Computed values

chlorinated (-111) face of monoclinic-phase HfO2 with 2.3 singly coordinated and 6.9 bridging Cl ligands per nm², tricarbonyl(2,3-dimethylbutadiene)ruthenium adsorbed, in-plane cell area 1.31 nm² by r2SCAN+rVV10 (remark: includes the strain of a crowded layer) => minimum H(molecule)–Cl(surface) distance 2.82 Å, total Bader charge of the adsorbed molecule -0.01 e
β-Si3N4(0001) covered with Cl (6.0 nm⁻²) and NH (6.0 nm⁻²), tetrakis(dimethylamido)hafnium adsorbed, in-plane cell area 1.50 nm² by r2SCAN+rVV10 => minimum H(molecule)–Cl(surface) distance 2.81 Å, total Bader charge of the adsorbed molecule 0.01 e